HSE gives a Lu–Cu defect pair (Lu_{Hf}–Cu_{i}) in monoclinic HfO2 (defect charge +1, electron spin 1/2, point symmetry ~C1) a total net spin on copper atoms of 0.64 electrons, a total net spin on hafnium atoms of -0.01 electrons, a total net spin on lutetium atoms of 0.00 electrons and a total net spin on oxygen atoms of 0.37 electrons.